With PET-OMat-S (machine-learned potential), we obtain for neutral V_Ag (12-fold site) in MgAg5Zn (#123) (28-atom host supercell, chemical potentials taken from the elemental phases) a defect formation energy of 0.88 eV.
With LDA, we obtain for a neutral Ag vacancy in AgSnF6 (P-1) (32-atom cell, from the pure elements) (remark: doubtful: it includes the strain energy of another functional's geometry) a defect formation energy of 4.05 eV.
With BLYP, we obtain for a neutral In vacancy in Ag9ZnIn2 (P4/mmm) (24-atom cell, from the pure elements) (remark: doubtful: it includes the strain energy of another functional's geometry) a defect formation energy of -0.23 eV.
Calculations on neutral V_Ca (3-fold site) in Ca3Ir2B (#15) (24-atom host supercell, chemical potentials taken from the elemental phases) with PET-OMAD-S (machine-learned potential) yield a defect formation energy of 2.35 eV.
With PBEsol, we obtain for a neutral Al vacancy in Pt5Al (P-62m) (36-atom cell, Al-rich) a defect formation energy of 3.98 eV.
Calculations on a neutral Sb vacancy (site 3 of 4) in FeNiSb6 (C2/m) (32-atom cell, from the pure elements) with vdW-DF2 (remark: doubtful: it includes the strain energy of another functional's geometry) yield a defect formation energy of 1.07 eV.
Calculations on neutral B_i in CaCu6As2 (#123) (36-atom host supercell, chemical potentials taken from the elemental phases) with MACE-MPA-0 (machine-learned potential) yield a defect formation energy of 1.74 eV.
With r²SCAN, we obtain for neutral Al_Na in a sheet of NaAlP2Se6 (40-atom host supercell, chemical potentials taken from the elemental phases) (remark: doubtful) a defect formation energy of 3.01 eV.
With PBEsol, we obtain for neutral Mo_W in WMo2Ru5 (#42) (32-atom host supercell, chemical potentials taken from the elemental phases) a defect formation energy of 0.05 eV.
With PBEsol, we obtain for neutral V_Cd (site 1 of 2) in PbCd2Hg2Se5 (#1) (30-atom host supercell, chemical potentials taken from the elemental phases) a defect formation energy of 2.46 eV.
With SOGGA, we obtain for a neutral H interstitial in TiTaW2 (P4mm) (32-atom cell, from the pure elements) (remark: doubtful: it includes the strain energy of another functional's geometry) a defect formation energy of -0.79 eV.
With PBEsol, we obtain for neutral V_Pt in YPt2Ge (#194) (32-atom host supercell, chemical potentials taken from the elemental phases) a defect formation energy of 1.56 eV.
With HSE06, we obtain for neutral Sc_Rh in Sc2Rh4Cu2B (#139) (36-atom host supercell, chemical potentials taken from the elemental phases) (remark: doubtful: it includes the strain energy of another functional's geometry) a defect formation energy of 1.61 eV.
Calculations on neutral V_Ba in ordered Ba0.5Sr0.5Zn (#160) (28-atom host supercell, chemical potentials taken from the elemental phases) with r²SCAN+SOC yield a defect formation energy of 1.64 eV.
Calculations on a neutral Mg vacancy (site 2 of 3) in Mg5Ag5Zn2 (C2/m) (36-atom cell, from the pure elements) with r²SCAN yield a defect formation energy of 1.00 eV.
With PBEsol, we obtain for neutral V_Rb in ordered Cs0.5Rb0.5MgBi (#99) (24-atom host supercell, chemical potentials taken from the elemental phases) a defect formation energy of 1.62 eV.
With PBEsol, we obtain for a neutral Ge interstitial in CaRh2Ge2 (I4/mmm) (25-atom cell, from the pure elements) a defect formation energy of 3.42 eV.
With r²SCAN, we obtain for neutral V_Au in LaPdAuAg (#160) (32-atom host supercell, chemical potentials taken from the elemental phases) a defect formation energy of 1.31 eV.
Calculations on neutral Sb_Pd (site 1 of 4) in Cr2Pd9Sb (#123) (24-atom host supercell, chemical potentials taken from the elemental phases) with AM05 (remark: doubtful: it includes the strain energy of another functional's geometry) yield a defect formation energy of 1.96 eV.
With HSE06, we obtain for neutral V_Se (site 3 of 4) in ordered Cd0.8Hg0.2S0.2Se0.8 (#44) (30-atom host supercell, chemical potentials taken from the elemental phases) (remark: doubtful: it includes the strain energy of another functional's geometry) a defect formation energy of 2.98 eV.
Calculations on neutral Li_i in ordered In0.375Ga0.125Al0.5N (#156) (48-atom host supercell, chemical potentials taken from the elemental phases) with LDA (remark: doubtful: it includes the strain energy of another functional's geometry) yield a defect formation energy of 1.19 eV.
With PET-OMat-S (machine-learned potential), we obtain for a neutral Ag interstitial in Au6AgSn (P-6m2) (24-atom cell, from the pure elements) a defect formation energy of 1.68 eV.
With PBEsol, we obtain for a neutral Sc-on-Ga antisite in ScGaO3 (P63/mmc) (30-atom cell, from the pure elements) a defect formation energy of -4.75 eV.
Calculations on neutral V_In (site 1 of 2) in In2GaAl3N6 (#146) (48-atom host supercell, chemical potentials taken from the elemental phases) with SevenNet-0 (machine-learned potential) yield a defect formation energy of 5.28 eV.
With r²SCAN+SOC, we obtain for a neutral Al-on-Sb antisite (site 3 of 4) in In2AlAsSb2 (P3m1) (36-atom cell, from the pure elements) (remark: doubtful: it includes the strain energy of another functional's geometry) a defect formation energy of 2.39 eV.
Calculations on neutral B_i in Zr2MoB6 (#191) (27-atom host supercell, chemical potentials taken from the elemental phases) with LAK (remark: doubtful: it includes the strain energy of another functional's geometry) yield a defect formation energy of 4.59 eV.
Calculations on neutral V_H (site 1 of 2) in H3CuZnO3Cl (#11) (36-atom host supercell, chemical potentials taken from the elemental phases) with r²SCAN+D3(BJ) yield a defect formation energy of 2.12 eV.
With BEEF-vdW, we obtain for a neutral As-on-In antisite in In2GaBAs4 (Pmm2) (32-atom cell, from the pure elements) (remark: doubtful: it includes the strain energy of another functional's geometry) a defect formation energy of 1.25 eV.
Calculations on neutral vanadium on the Al site in Zr2V3Al (#166) (24-atom host supercell, chemical potentials taken from the elemental phases) with PBEsol yield a defect formation energy of 0.58 eV.
Calculations on a neutral W-on-Ta antisite in TaWO4 (Cm) (36-atom cell, from the pure elements) with PET-MAD-S 1.6 (machine-learned potential) (remark: doubtful: it includes the strain energy of another functional's geometry) yield a defect formation energy of 2.06 eV.
Calculations on neutral V_Ca in CaMgTi2O6 (#146) (40-atom host supercell, chemical potentials taken from the elemental phases) with optB86b-vdW (remark: doubtful: it includes the strain energy of another functional's geometry) yield a defect formation energy of 9.92 eV.
Calculations on neutral V_Ta in Ta2WRu9 (#123) (48-atom host supercell, chemical potentials taken from the elemental phases) with r²SCAN yield a defect formation energy of 4.61 eV.